| compound | space group | system | method | result |
|---|---|---|---|---|
| Tl4Zr2Sc2C3 | P-3m1, #164 | - | r²SCAN | crystallographic density Dx 8.69 g/cm³; energy relative to competing phases 18 meV atom⁻¹; cohesive energy (E_coh) 5.18 eV per atom; density of states at the Fermi level 0.28 per eV per atom |
| Ti6N7 | P3, #143 | nonmagnetic calculation | r²SCAN | crystallographic density Dx 4.87 g/cm³; cohesive energy (E_coh) 6.53 eV per atom; density of states at the Fermi level 0.159 per eV per atom |
| Y2ZnSe4 | P63mc | - | r2SCAN+rVV10 | crystallographic density Dx 4.96 g/cm³; energy relative to competing phases 38 meV atom⁻¹; cohesive energy (E_coh) 4.79 eV per atom |
| LuKO2 | R-3m, #166 | - | r²SCAN | crystallographic density Dx 6.72 g/cm³; energy relative to competing phases -166 meV atom⁻¹; cohesive energy (E_coh) 5.73 eV per atom |